4H-CSi, P-on-C substitution adjacent to a native C interstitial (P_C–C_i), C(h) site, total magnetization 0 μ_B (q = +1) and 1 μ_B (q = 0) | hybrid DFT (HSE06) (remark: may be a broken-symmetry spin state; it has rearranged away from the named sites) | mass-weighted displacement ΔQ between the charge states (+1/0) 4.56 amu^½ Å | largest displacement of an atom between the charge states (+1/0) 0.54 Å
wurtzite GaN (P63mc), As on N's site next to As on N's site, net spin 1 μB at charge +1 and 0 μB at charge 0 | hybrid DFT (HSE06) | mass-weighted displacement ΔQ between the charge states (+1/0) 2.83 amu^½ Å | largest displacement of an atom between the charge states (+1/0) 0.16 Å
α-quartz GeO2 (P3_121), Mg-on-Ge substitution (MgGe), total magnetic moment 4 μB for q = +2 and 3 μB for q = +1, metastable configuration at q = +1 | HISS (remark: it has rearranged away from the named sites; the same atoms are lower as another defect; the spin is unsure) | mass-weighted displacement ΔQ between the charge states (+2/+1) 3.17 amu^½ Å | largest displacement of an atom between the charge states (+2/+1) 0.24 Å